Simulation summary

alpha-quartz SiO2 [P3221], Al on Si's site next to interstitial F, net spin 0 μB at charge 0 and 1 μB at charge -1; DD-r2SCAN (remark: the same atoms are lower as another defect; a lower electronic state was found; such values missed their lab check); vertical emission energy if radiative (electron capture at charge 0) 1.27 eV; vertical photoionization energy (hole release from charge 0) 9.31 eV
gaseous Mo(CH2CHCHCH2)2; ωB97X-D3(BJ); dipole moment 1.31 D